DFT results

DFT (LDA) predicts that the (11-20) surface plane of ZnGeO3 ilmenite (10.1 Å thick) (remark: doubtful: it includes the strain energy of another functional's geometry) has a surface energy of 1.65 J/m2.
DFT-PBEsol gives the (10-10) surface plane of CaCsBr3 (No. 194) (20.0 Å thick) a surface energy of 0.07 J/m2.
PBE+D3(BJ) gives Ga5InTe5Se (No. 8) a formation energy of -0.34 eV/atom.
MACE-MPA-0 (machine-learned potential) gives the (11-20) surface plane of wurtzite AlP (No. 186) (3.9 Å thick) a surface energy of 0.70 J/m2.
DFT (r2SCAN) predicts that a neutral Al interstitial in Al4GeO8 (No. 12) (periodic cell with 26 atoms) has a net spin moment of the cell of 1 μB and a largest spin moment on one atom of 0.149 μB.
DFT (LDA) predicts that a neutral Al interstitial in Al5BP6 (Cm) (36-atom cell) (remark: doubtful) has a net spin moment of the cell of 0.213 μB and a largest spin moment on one atom of 0.017 μB.
PBE+D3(BJ) gives the (001) surface plane of CdO (No. 225) (21.2 Å thick) (remark: doubtful) a work function of 4.87 eV.
DFT-PBE gives the (11-20) surface plane of GaInAs2 (No. 156) (10.5 Å thick) an ionization potential of 4.99 eV.